DFT results

| Compound | Space group | System | Method | net magnetic moment of the vacancy supercell relative to the pristine supercell [μ_B] |
|---|---|---|---|---|
| N4 Sc1 W2 | #58 | neutral vacancy on the N sublattice | DFT (r2SCAN) | 0.00 |
| W4Ni5Pt3 | P2 | neutral Ni vacancy | DFT (r2SCAN) | 0.00 |
| double perovskite Ca2GaNbO6 | - | neutral vacancy on the O sublattice | DFT (r2SCAN) | 0.00 |
| Ni27MnO28 | C2/m | neutral Ni vacancy | r2SCAN+U | 0.00 |
| Al4 N3 Sc6 | #63 | neutral vacancy on the Al sublattice | DFT (r2SCAN) | 0.00 |
| LiNbO3-type MgTiO3 | R3c | neutral O vacancy | DFT (r2SCAN) | 0.00 |
| Hf4TaIr2Cu3Al2Sn3 | C2 | neutral Cu vacancy | DFT (r2SCAN) | 1 |
| Cs1 Cu1 Te4 W1 | #82 | neutral vacancy on the Cu sublattice | DFT (r2SCAN) | 0.00 |
| Pd3 Zr1 | #194 | neutral vacancy on the Pd sublattice | DFT (r2SCAN) | 0.00 |
| calcite-type InBO3 | - | neutral vacancy on the O sublattice | hybrid DFT (HSE06) | 0.00 |
| Cr2 La3 O12 Ru2 Sr1 | #26 | neutral vacancy on the O sublattice | DFT (r2SCAN) | 0.00 |
| Ba8Co5Ge7O28 | P1 | neutral O vacancy | r2SCAN+U | 0.00 |